Calculated properties

When an iridium antisite on the silver site (Ir_Ag) in AgIr(SO4)2 [C2/m, monoclinic] is calculated with r2SCAN with HSE06 band edges (remark: further charges may be stable), the zero phonon line (electron capture at charge +1) is 1.93 eV, the relaxation energy (electron capture at charge +1) is 0.69 eV, the mean phonon energy (electron capture at charge +1) is 46 meV, the classical barrier to nonradiative capture (electron capture at charge +1) is 0.56 eV, the emission peak if radiative (electron capture at charge +1) is 1.24 eV and the emission width at 300 K (electron capture at charge +1) is 0.50 eV.

We ran r2SCAN with HSE06 band edges on a lithium vacancy defect (Vac_Li) in Li3SmSb2 [P-3m1, trigonal] (1a (0, 0, 0)) (remark: 4f levels left out) and found that its transition level above valence band (0/-1) is 0.00 eV and its transition level below conduction band (0/-1) is 0.07 eV.

When F on O's site in Ba2ScSbO6 [Fm-3m] is calculated with DFT-HSE06, the transition level above valence band (+1/-1) is 3.91 eV and the transition level below conduction band (+1/-1) is 1.44 eV.

When an actinium vacancy defect (Vac_Ac) in Cs2Ac2ZrSe6 [C2/m, monoclinic] (optimal growth conditions for forming the defect) is calculated with r2SCAN+rVV10 with HSE06 band edges (remark: further charges may be stable), the formation energy with Fermi level at valence band top (charge -3) is 6.33 eV.